Calculated properties

Within PBEsol on HSE06 geometries, a F dopant on an O site adjacent to a F dopant on an O site in cubic yttrium(III) oxide (charge state +1, total spin 1/2, approximate point group C1) (remark: this charge is never the stable one) is found to have an integrated spin density summed over all F sites of 0.17 electrons, an integrated spin density summed over all O sites of 0.31 electrons and an integrated spin density summed over all Y sites of 0.52 electrons. Within DD-r2SCAN, a missing Ti atom in tetragonal strontium titanium oxide (I4/mcm) (μ_tot(q = -2) = 0 μB, μ_tot(q = -3) = 1 μB, q = -2 in a metastable atomic configuration) (remark: one charge is never the lowest (negative U); depends on the cell's size; may include a distortion of the host itself; from an extrapolated curve; such values missed their lab check) is found to have a reorganization energy in charge state -2, from the optimized geometry of charge state -3 of 3.80 eV and a reorganization energy in charge state -3, from the optimized geometry of charge state -2 of 4.15 eV. A C atom (bonded to 3 H and C; one of 6 alike) of intact adsorbed 2,2,6,6-tetramethyl-3,5-heptanedione (enol) on Ru(0001)-p(2×2)-O (θ = 1/4, hcp sites) (adsorbed at an areal density of 0.57/nm²) was studied in RPBE ΔSCF on r2SCAN+rVV10 geometries (remark: not checked against measurements), where its core-level C 1s binding-energy shift (relative to C bonded to 3 H and C in gaseous Hthd, a mean over 6 such atoms, after adding the adsorbate-free surface's work function) equals -0.41 eV. The etch step (*C)3CH + H(g) → (*C)2CH2 + *C• (H• breaking the C-C back bond) on diamond(111), with one H on each top C atom (0.88 nm² cell) was studied in r2SCAN+rVV10 (remark: not checked against measurements), where its E_ads of the reactant (negative if bound) equals -0.12 eV and its E_rxn (product minus isolated reactants) equals 1.48 eV. Mn/Cu(110) (single adatom, 3% biaxial tensile strain) was studied in transition-state theory on RPBE with r2SCAN+rVV10's prefactor (remark: not checked against measurements; the adatom is metastable, as it's lower once it enters or rearranges the surface), where its rate constant k_hop(25 °C) per path, easiest direction equals 1.9e+10 s⁻¹ and its rate constant k_hop(100 °C) per path, easiest direction equals 4.7e+10 s⁻¹. The band of the rock of CH3 bonded to Si (mixed with the antisymmetric Si-C stretch of CH3 bonded to Si; motion of the slab's own bonds; the 3rd highest in wavenumber of 3 such; 2 modes per cell) at the reacting site before the step O-SiMe3* + SiH2(NEt2)2 → O-SiH2(NEt2)* + SiMe3(NEt2) (earlier: SiMe3(NMe2) binds at O-H and loses NMe2 as HNMe2) on OH-terminated α-cristobalite SiO2(101) with 4.9 single Si-OH groups per nm² (1.6 nm² supercell) was studied in PBEsol (remark: such values missed their lab check in r2SCAN+rVV10; less sure, as it couples to atoms that were held), where its intensity-weighted ⟨ν̃_harm⟩ equals 641 cm⁻¹. the reaction Ta(N(CH3)2)5* + H* → Ta(N(CH3)2)4* + HN(CH3)2* on N-terminated ε-TaN(10-11) was studied in optB88-vdW//rev-vdW-DF2 (remark: the same calculation in rev-vdW-DF2 missed its lab check; the barrier may be far too high, as the path may not begin at the reactant's lowest pose; only an estimate, as no saddle converged), where its transition-state energy relative to the separately adsorbed reactants equals 1.74 eV. Within r2SCAN, an O atom (bonded to 1 Ga and 3 Zn; 3.43 Å from the defect) at an O vacancy (charge 0; the missing O was bonded to 1 Ga and 2 Zn; nearest metals Ga at 1.5 Å, Zn at 1.6 Å, Zn at 1.7 Å, Zn at 3.5 Å and Zn at 3.6 Å) in a-Ga-Zn-O (cation ratio Ga:Zn = 1:1) (remark: such values missed their lab check; a learned potential made the glass) is found to have an oxygen-17 quadrupolar coupling C_Q of -4.72 MHz and a quadrupolar asymmetry of 0.82. Within r2SCAN, Ga-site-doped GaN (P63mc, [Mn]/([Mn]+[Ga]) = 2.78%, N_Mn = 1.2×10²¹ cm⁻³) (without spin-orbit coupling, r2SCAN cell size and shape kept as before doping, periodically spaced neutral dopants, local point group 3m) (remark: not checked against measurements) is found to have a theoretical ΔE_g on doping (host-like band edges) of 0.133 eV. the elementary step MoBr* → Mo* + Br* over the silicon-terminated (10-11) facet of hexagonal MoSi2 was studied in harmonic transition-state theory on RPBE//rev-vdW-DF2 (remark: the surface itself rearranges; no saddle, and the path may rise further), where its log10 of the reverse rate constant in s⁻¹ at 300 °C, per site at unit coverages equals 13.1. Within r2SCAN, an ordered alloy with As substituting for 1 of 8 P atoms in indium monophosphide (F-43m) (neutral In8P7As supercell, space group F-43m, uniaxial tension along [111], all other stress components relaxed) (remark: on a k-mesh that may miss the band edges) is found to have a theoretical band gap at 12.5% tensile strain (highest occupied to lowest unoccupied level, zero if the solute adds carriers) of 0.00 eV, a theoretical band gap at 15% tensile strain (highest occupied to lowest unoccupied level, zero if the solute adds carriers) of 0.00 eV, a theoretical band gap at 16.4% tensile strain (highest occupied to lowest unoccupied level, zero if the solute adds carriers) of 0.00 eV, a theoretical band gap at 17.5% tensile strain (highest occupied to lowest unoccupied level, zero if the solute adds carriers) of 0.00 eV, a theoretical band gap at 18.8% tensile strain (highest occupied to lowest unoccupied level, zero if the solute adds carriers) of 0.00 eV and a theoretical band gap at 20% tensile strain (highest occupied to lowest unoccupied level, zero if the solute adds carriers) of 0.00 eV. The removal of one surface atom as IrCl3(g) on Cl-covered Ir(100) at a coverage of 20.4 Cl atoms/nm², starting from the clean surface (surface unit cell of 1.18 nm²) was studied in rev-vdW-DF2//r2SCAN+rVV10 (remark: not checked against measurements; a rebuilt layer, which a real surface needn't reach; an upper bound; r2SCAN+rVV10's magnetism here may be an artefact), where its lowest-energy removal cost among the sites examined, any ligands taken off the surface equals 2.43 eV. Within r2SCAN+rVV10, a Ti atom (bonded to 4 N, and to N of the surface) of intact adsorbed Ti(NMe2)4 on bare β-Si3N4(0001) (coverage 0.67 per nm²) (remark: the surface is metastable, as it has a lower form; at best metastable, as a reacted form is lower) is found to have a min. Ti-N bond distance of 1.90 Å, a longest Ti–N bond of 2.17 Å, a d(Ti–N_surf) of 2.05 Å and a vertical position with respect to the top non-H surface atom prior to adsorption of 2.0 Å. one molybdenum atom incorporated on the cobalt sublattice of CoSi2 at 1.9 Å below the Co/Si-terminated (110) face (Mo displaced from the lattice site after relaxation) was studied in BEEF-vdW on rescaled rev-vdW-DF2 geometries (remark: the same calculation in rev-vdW-DF2 missed its lab check on pure metals; metastable, as the impurity lies lower away from the site; reference state: metastable, as the impurity lies lower away from the site), where its segregation energy relative to the equivalent site 3.8 Å below the surface (negative if this site is favored) equals -0.28 eV. Within a collision-limit estimate on ωB97M-V//PBE0-D3(BJ), the gas-phase reaction Ba(OMe)2 → Ba(OMe) + OMe (remark: not checked against measurements) is found to have a log₁₀ of the upper-bound high-pressure-limit rate coefficient in s⁻¹ at 200 °C of -26.1, a log₁₀ of the upper-bound high-pressure-limit rate coefficient in s⁻¹ at 300 °C of -18.6 and a log₁₀ of the upper-bound high-pressure-limit rate coefficient in s⁻¹ at 400 °C of -13.3. Within r2SCAN+rVV10, initially unpassivated 4H-SiC(11-20) with 29.8 nm⁻² adsorbed F (surface unit cell of 1.07 nm²) (remark: a rebuilt layer, which a real surface needn't reach; from a provisional projection) is found to have an initial mean ICOHP of intact Si–C backbonds, surface Si later bonded to 1 added F of -7.02 eV and an ICOHP_avg,after of retained Si–C back bonds for surface Si coordinated by 1 added F of -7.31 eV. A Hf dopant on a Zn site in zinc-blende ZnS was studied in DD-RSH-CAM, where its maximum stable charge state equals 2 e and its lowest charge state that is stable equals 0.00 e. Within r2SCAN+rVV10, the etch step (*Si)2(*SiH)Si• + IF5(g) → (*Si)2(*SiH)SiF + IF4(g) (the dangling bond taking F from IF5) on H/Si(100)-(2×1) with H-Si-Si-H dimers (1.18 nm² supercell) is found to have a zero-point energy correction to the barrier relative to the adsorbed reactant of -0.06 eV, a ZPE correction to the transition-state energy relative to the separated reactants of -0.05 eV and a ZPE correction to the reactant adsorption energy of 0.01 eV. A Ni dopant on a Hf site in hafnon (hafnium(IV) silicate) (N↑ − N↓ equivalent to 3 μB at q = -1 and 2 μB at q = -2) was studied in DD-r2SCAN (remark: such values missed their lab check), where its classical (Franck-Condon) emission energy for radiative electron capture at charge -1 equals 5.59 eV, its optical ionization energy (vertical) for electron detrapping from charge -2 equals 7.41 eV, its vertical transition energy for radiative hole capture, initial charge state -2 equals 1.17 eV and its E_opt (vertical), hole photoionization to the valence band from charge -1 equals 3.00 eV. Within LDA, an uncharged 180-degree domain wall in monolayer SnGeS2 with the SnS structure (Sn and S below, Ge and S above) (started on a row with a lower metal, two walls per 10 cells) (remark: not checked against measurements; the wall may be at a saddle, and functionals differ widely) is found to have a DW energy E_DW (negative if the striped state is preferred) of 42.31 meV/Å, a DW width, steepest-gradient estimate between rows of 5.3 Å and a maximum polar displacement within a domain as a fraction of the single-domain value of 1. Within r2SCAN with semicore states, an O atom (bonded to 1 Ga and 2 Zn at 1.83 to 1.96 Å) (the higher in coupling of 2 such) in amorphous In-Ga-Zn oxide (In:Ga:Zn = 1:1:4) (defect-free, quenched sample 5) (remark: such values missed their lab check; a learned potential made the glass) is found to have an oxygen-17 quadrupolar coupling C_Q of 5.17 MHz. Within rev-vdW-DF2//r2SCAN+rVV10, the reaction Mg(SCH3)* + CH3SH(g) → Mg(SCH3)2* + H* (on O) at a top Mg atom (originally bonded to 5 O) on MgO(100) at zero adsorbate coverage (surface unit cell of 1.41 nm²) (remark: not checked against measurements; a state may be metastable) is found to have a ΔE of ligand uptake of -0.07 eV. Within r2SCAN+rVV10, the ligand transfer F* + TiCl4 → Cl* + TiFCl3, which hands Cl to the added Al atom (originally bonded to 5 F; already with 1 Cl in place of as many F) on α-AlF3(01-12) decorated with a single added AlF3 unit (surface unit cell of 1.92 nm²) (remark: this method missed its lab check on barriers; a higher saddle may lie on the way; a lower path may exist; the barrier may be largely the molecule's release from another site) is found to have an intrinsic barrier from the adsorbed state of 1.88 eV, an apparent activation barrier relative to the separated reactants of 0.22 eV, an E_a,rev (from the adsorbed products) of 1.74 eV and an effective barrier including desorption, defined as the largest rise from any state to a later state of 2.01 eV. Within r2SCAN, S trapped at a vacancy of W in WSi2 (I4/mmm) (S next to 5 Si, including the vacancy's formation, S taken from S2 gas, removed W referred to the pure element) (remark: not checked against measurements; vacancy energies converge slowly with the cell's size in this crystal) is found to have a solution energy E_sol excluding zero-point energy of 4.70 eV and a ZPE-corrected solution energy of 4.73 eV.